First-principles data

r2SCAN gives YPt4CuGa2 (#166) an electrons per atom (filled shells, Ga 4s) of 1.2, a band centre from the Fermi level (filled shells, Ga 4s) of -7.39 eV, an electrons per atom (filled shells, Ga 4p) of 2.3 and a band centre from the Fermi level (filled shells, Ga 4p) of -4.08 eV. r2SCAN+rVV10 predicts that Ag8Se6S (#200) has an electrons per atom (filled shells, Ag 4d) of 9.8, a band centre from the valence band top (filled shells, Ag 4d) of -3.71 eV, an electrons per atom (filled shells, Se 4p) of 4.6, a band centre from the valence band top (filled shells, Se 4p) of -3.44 eV, an electrons per atom (filled shells, S 3p) of 5.0 and a band centre from the valence band top (filled shells, S 3p) of -3.37 eV. r2SCAN+U gives Cs2CrIF6 (#139) an electrons per atom (filled shells, F 2p) of 5.6 and a band centre from the valence band top (filled shells, F 2p) of -3.80 eV. r2SCAN+rVV10 predicts that C14H18BrF2NO3 (P21) has an electrons per atom (filled shells, C 2p) of 2.7, a band centre from the valence band top (filled shells, C 2p) of -4.69 eV, an electrons per atom (filled shells, H 1s) of 0.7, a band centre from the valence band top (filled shells, H 1s) of -5.01 eV, an electrons per atom (filled shells, O 2p) of 4.5 and a band centre from the valence band top (filled shells, O 2p) of -3.42 eV. r2SCAN predicts that MgNiBN (#129) has an electrons per atom (filled shells, Ni 3d) of 8.8, a band centre from the Fermi level (filled shells, Ni 3d) of -2.61 eV, an electrons per atom (filled shells, B 2p) of 2.3, a band centre from the Fermi level (filled shells, B 2p) of -5.43 eV, an electrons per atom (filled shells, N 2p) of 4.6 and a band centre from the Fermi level (filled shells, N 2p) of -4.56 eV. r2SCAN+U gives Cu5O2(SeO3)2Cl2 (P21/c) an electrons per atom (filled shells, Cu 3d) of 9.2, a band centre from the valence band top (filled shells, Cu 3d) of -3.45 eV, an electrons per atom (filled shells, Se 4p) of 2.1, a band centre from the valence band top (filled shells, Se 4p) of -5.35 eV, an electrons per atom (filled shells, Cl 3p) of 5.6 and a band centre from the valence band top (filled shells, Cl 3p) of -2.24 eV. r2SCAN+rVV10 predicts that FrSc5Te8 (C2/m) has an electrons per atom (filled shells, Sc 3d) of 1.7, a band centre from the valence band top (filled shells, Sc 3d) of -2.34 eV, an electrons per atom (filled shells, Te 5s) of 1.8, a band centre from the valence band top (filled shells, Te 5s) of -10.83 eV, an electrons per atom (filled shells, Te 5p) of 4.7 and a band centre from the valence band top (filled shells, Te 5p) of -2.39 eV. r2SCAN gives Ba2RhAgGa (P4/nmm) an electrons per atom (filled shells, Ba 5p) of 6.0, a band centre from the Fermi level (filled shells, Ba 5p) of -14.19 eV, an electrons per atom (filled shells, Rh 4d) of 8.5, a band centre from the Fermi level (filled shells, Rh 4d) of -2.35 eV, an electrons per atom (filled shells, Ag 4d) of 9.9 and a band centre from the Fermi level (filled shells, Ag 4d) of -5.31 eV. r2SCAN gives Hf2Rh3Sn2 (#160) an electrons per atom (filled shells, Hf 5d) of 2.9, a band centre from the Fermi level (filled shells, Hf 5d) of -3.13 eV, an electrons per atom (filled shells, Rh 4d) of 8.4, a band centre from the Fermi level (filled shells, Rh 4d) of -3.33 eV, an electrons per atom (filled shells, Sn 5s) of 1.3 and a band centre from the Fermi level (filled shells, Sn 5s) of -8.67 eV. r2SCAN predicts that NiCuIn4 (#140) has an electrons per atom (filled shells, In 5p) of 2.1 and a band centre from the Fermi level (filled shells, In 5p) of -3.71 eV. r2SCAN+rVV10 gives CsRbSnTeS2 (C2/m) an electrons per atom (filled shells, Cs 5p) of 6.0, a band centre from the valence band top (filled shells, Cs 5p) of -7.97 eV, an electrons per atom (filled shells, Rb 4p) of 6.0, a band centre from the valence band top (filled shells, Rb 4p) of -10.46 eV, an electrons per atom (filled shells, Sn 5s) of 1.2 and a band centre from the valence band top (filled shells, Sn 5s) of -7.94 eV. r2SCAN predicts that Y2C (#194) has an electrons per atom (filled shells, Y 4d) of 1.9, an electrons per atom (filled shells, C 2p) of 3.4 and a band centre from the Fermi level (filled shells, C 2p) of -2.03 eV. r2SCAN gives Ba2AlNbO6 (#166) an electrons per atom (filled shells, O 2p) of 5.1 and a band centre from the valence band top (filled shells, O 2p) of -2.24 eV. r2SCAN predicts that Co3SnTe5 (#10) has an electrons per atom (filled shells, Co 3d) of 8.0, a band centre from the Fermi level (filled shells, Co 3d) of -1.93 eV, an electrons per atom (filled shells, Sn 5s) of 1.7, a band centre from the Fermi level (filled shells, Sn 5s) of -7.10 eV, an electrons per atom (filled shells, Sn 5p) of 2.5 and a band centre from the Fermi level (filled shells, Sn 5p) of -3.08 eV. r2SCAN predicts that YGa4 (#74) has an electrons per atom (filled shells, Y 4d) of 2.3, a band centre from the Fermi level (filled shells, Y 4d) of -2.74 eV, an electrons per atom (filled shells, Ga 4s) of 1.1, a band centre from the Fermi level (filled shells, Ga 4s) of -6.22 eV, an electrons per atom (filled shells, Ga 4p) of 2.0 and a band centre from the Fermi level (filled shells, Ga 4p) of -3.84 eV. r2SCAN predicts that Na3Ag5Cl8 (#166) has an electrons per atom (filled shells, Ag 4d) of 9.9, a band centre from the valence band top (filled shells, Ag 4d) of -2.05 eV, an electrons per atom (filled shells, Cl 3p) of 5.7 and a band centre from the valence band top (filled shells, Cl 3p) of -3.12 eV.